MgTiSi2Te6 (space group R3, #146); r²SCAN; mass per unit volume 4.79 g/cm3; ΔE vs. competing phases 20 meV atom⁻¹; cohesive energy of the solid 3.44 eV atom⁻¹
La3GaO (space group Pm-3m), (100) surface; RPBE (remark: on the La2O side of (100), next to Ga and La); DFT-RPBE N2 dissociation barrier relative to the adsorbed molecule 0.89 eV; DFT-RPBE energy of side-by-side N2 dissociation products -2.79 eV
Hf2Sn3O10 (space group Cmmm); DD-r2SCANH with spin-orbit coupling; DD-r2SCANH minimum direct gap minus fundamental gap 0.00 eV
NaHf8Cu4Si8As4Te2Se2Cl (space group P4/nmm, #129); r2SCAN+rVV10; heat of formation -0.8 eV atom⁻¹
Ba2ZrNbO6 (space group R-3, #148); r²SCAN; incompressibility 117 GPa
La12BiMg3Al5Se27 (space group P1, #1); HSE06; theoretical energy gap including spin-orbit interaction 1.90 eV
chalcopyrite BeSiAs2 (space group I-42d); B3LYP; atomic volume 20 Å³/atom
Sr3MgOs2Si3 (space group P4/nmm, #129); PBEsol; incompressibility 46 GPa